DFT results

## Sb10 Se3 [No. 166], neutral Sb vacancy (site 3 of 5), 52-atom simulation cell, Sb-rich chemical potentials
vdW-DF-cx results
remark: doubtful: it includes the strain energy of another functional's geometry
energy of formation: 2.04 eV

## Ru1 Sc2 Zn2 [No. 139], (1 0 1) facet, film thickness 9.4 Å
DFT-HSE06 results
remark: doubtful
density of states within about 0.2 eV of the Fermi energy: 0.233 states/eV per atom

## Al1 Co1 Ir1 Mg1 [No. 216], Rh atom occupying a Co lattice site, 1/8 substitution
DFT-HSE06 results
ΔE_sub: -1.95 eV

## Fe5 Ge1 Ni6, (001)-oriented slab, thickness ≈ 10 Å, indices referred to the ordered cell
DFT-PBEsol results
unit-cell edge length a: 3.525 Å
b: 7.089 Å
mean nearest-neighbour distance: 2.438 Å
vertical height h between the lowest and highest atoms: 8.903 Å

## As1 Mn2 P1 [No. 31], (1 0 0) facet, film thickness 9.7 Å
DFT (LDA) results
net spin moment: 1.02 μ_B/atom

## Pt2 S1 Se7 V2 [No. 6], neutral Se vacancy (site 6 of 7), supercell of 24 atoms
PBEsol+DMFT results
maximum long-time d-shell magnetic moment in the paramagnetic phase: 1.029 μ_B
largest equal-time local magnetic moment of any d shell: 1.989 μ_B

## As2 Cs1 Na1 Pt1 [No. 63]
DFT-PBEsol results
hole conductivity effective mass (directional harmonic mean): 0.414 mₑ
isotropic shear modulus μ (Hill approximation): 15.12 GPa
Hill Young's modulus EH: 37.89 GPa
Poisson's ratio νH in the Hill approximation: 0.253
vL (polycrystal): 2.702 km s⁻¹

## C1 N3 Zr4 [No. 2], neutral C antisite on the N site (site 3 of 3), pure-element reservoirs, 32-atom supercell
DFT-r2SCAN results
energy of formation: 1.46 eV